Calculated properties

We ran TASK on a sheet of SnSe5 (C2/m) (1 layer) and found that its ionisation energy is 5.98 eV.
We ran r2SCAN+D3(BJ) on F at the S position (next to 3 Mg and 1 Zn) in Mg2Zn3S5 (Imm2) (substituted fraction x = 1/15) and found that its total spin magnetic moment of the cell is 1 μB and its largest on-site spin moment is 0.160 μB.
When Sr2YSbO6(11-20) (R-3) (5.9 Å slab) is calculated with r²SCAN, the calculated smallest valence-to-conduction band gap at the same k-point is 2.961 eV.
When a neutral H interstitial in Mg3Zn8Sn (P3m1) (36-atom host supercell) is calculated with GGA-PBEsol, the N(E) within ~0.4 eV of EF is 0.281 states/eV per atom.